First-principles data

With HSE06 ΔSCF on r2SCAN geometries, we obtain for an In atom (neighbours O at 2.00, 2.03, 2.11 and 2.14 Å; nearest metal In at 3.24 Å; 3.63 Å from the defect) at interstitial H (charge +1; as a hydroxyl; nearest metals Ga at 2.4 Å, Zn at 2.5 Å, Ga at 2.8 Å, Zn at 2.9 Å and Ga at 3.1 Å) in a-InGaZnO (In:Ga:Zn = 3:2:1) (remark: not checked against measurements; a learned potential made the glass; without the cell's charged background, about 0.2 eV higher per unit of positive charge) a ΔBE(In 3d) relative to the In mean in the defect-free film of 0.23 eV.